CaZnAl in C2/m
functional: r2SCAN meta-GGA
remark: metallic, and in good metals electrons carry most of the heat
electronic contribution to the thermal conductivity at 300 K (Wiedemann–Franz law): 30 W/mK
ratio of bulk to shear moduli (K/G): 1.43
longitudinal elastic wave velocity (vl): 5.48 km s⁻¹
transverse acoustic velocity: 3.29 km s⁻¹
average acoustic velocity: 3.64 km s⁻¹
Debye temperature (ΘD): 390 K
amorphous limit of the lattice thermal conductivity: 0.87 W/mK

Ti5InAl4 in P4/mmm
functional: r2SCAN meta-GGA
remark: metallic, and in good metals electrons carry most of the heat
electronic contribution to the thermal conductivity at 300 K (Wiedemann–Franz law): 37 W/mK
ratio of bulk to shear moduli (K/G): 1.66
longitudinal elastic wave velocity (vl): 6.79 km s⁻¹
transverse acoustic velocity: 3.92 km s⁻¹
average acoustic velocity: 4.35 km s⁻¹
Debye temperature (ΘD): 508 K
amorphous limit of the lattice thermal conductivity: 1.2 W/mK

BaScO3 in Pm-3m
functional: r2SCAN meta-GGA
remark: metallic, and in good metals electrons carry most of the heat
electronic contribution to the thermal conductivity at 300 K (Wiedemann–Franz law): 17 W/mK
ratio of bulk to shear moduli (K/G): 2.54
longitudinal elastic wave velocity (vl): 6.08 km s⁻¹
transverse acoustic velocity: 3.09 km s⁻¹
average acoustic velocity: 3.46 km s⁻¹
Debye temperature (ΘD): 422 K
amorphous limit of the lattice thermal conductivity: 1.1 W/mK

Sc2MgIr4Ga in P4/mmm
functional: r2SCAN meta-GGA
remark: metallic, and in good metals electrons carry most of the heat
electronic contribution to the thermal conductivity at 300 K (Wiedemann–Franz law): 120 W/mK
ratio of bulk to shear moduli (K/G): 2.13
longitudinal elastic wave velocity (vl): 4.88 km s⁻¹
transverse acoustic velocity: 2.63 km s⁻¹
average acoustic velocity: 2.93 km s⁻¹
Debye temperature (ΘD): 351 K
amorphous limit of the lattice thermal conductivity: 0.91 W/mK

SrAuZnSi2 in I-4m2
functional: r2SCAN meta-GGA
remark: metallic, and in good metals electrons carry most of the heat
electronic contribution to the thermal conductivity at 300 K (Wiedemann–Franz law): 42 W/mK
ratio of bulk to shear moduli (K/G): 1.68
longitudinal elastic wave velocity (vl): 4.68 km s⁻¹
transverse acoustic velocity: 2.70 km s⁻¹
average acoustic velocity: 3.00 km s⁻¹
Debye temperature (ΘD): 333 K
amorphous limit of the lattice thermal conductivity: 0.78 W/mK

Zr3NiCuAuAl3 in P-6
functional: r2SCAN meta-GGA
remark: metallic, and in good metals electrons carry most of the heat
electronic contribution to the thermal conductivity at 300 K (Wiedemann–Franz law): 9.7 W/mK
ratio of bulk to shear moduli (K/G): 1.90
longitudinal elastic wave velocity (vl): 5.74 km s⁻¹
transverse acoustic velocity: 3.19 km s⁻¹
average acoustic velocity: 3.55 km s⁻¹
Debye temperature (ΘD): 412 K
amorphous limit of the lattice thermal conductivity: 1.0 W/mK

CaRhCu4 in F-43m
functional: r2SCAN meta-GGA
remark: metallic, and in good metals electrons carry most of the heat
electronic contribution to the thermal conductivity at 300 K (Wiedemann–Franz law): 32 W/mK
ratio of bulk to shear moduli (K/G): 2.51
longitudinal elastic wave velocity (vl): 4.92 km s⁻¹
transverse acoustic velocity: 2.51 km s⁻¹
average acoustic velocity: 2.81 km s⁻¹
Debye temperature (ΘD): 347 K
amorphous limit of the lattice thermal conductivity: 0.95 W/mK

MgZr2TiC in P4/mmm
functional: r2SCAN meta-GGA
remark: metallic, and in good metals electrons carry most of the heat
electronic contribution to the thermal conductivity at 300 K (Wiedemann–Franz law): 20 W/mK
ratio of bulk to shear moduli (K/G): 1.41
longitudinal elastic wave velocity (vl): 7.05 km s⁻¹
transverse acoustic velocity: 4.26 km s⁻¹
average acoustic velocity: 4.70 km s⁻¹
Debye temperature (ΘD): 534 K
amorphous limit of the lattice thermal conductivity: 1.3 W/mK